1. GaGeAsSe (No. 156): r²SCAN and r²SCAN+rVV10 (remark: signs depend on the cell's orientation) electro-optic tensor element r33 -2.12 pm/V, electro-optic tensor element r51 -1.49 pm/V, electro-optic tensor element r13 -0.98 pm/V, electro-optic tensor element r22 -0.51 pm/V
2. LaMn2Ge2 (No. 139): DFT (r2SCAN) 1D u_rms(La) at 298 K 0.079 Å, 1D u_rms(Mn) at 298 K 0.087 Å, 1D u_rms(Ge) at 298 K 0.083 Å
3. Na4TiO4 (P-1), at 600 K: DFT (r2SCAN) phonon frequency at 50% of cumulative κ_lat (grain size 100 nm) 73 1/cm, phonon frequency at 90% of cumulative κ_lat (grain size 100 nm) 210 1/cm
4. Cs2Cu2TiSe4 (No. 132): hybrid DFT (HSE06) high-frequency dielectric constant 5.24, refraction index 2.29, birefringence 0.226, below-gap reflectance 0.154, electronic polarizability αe 33.8 Å³ per formula unit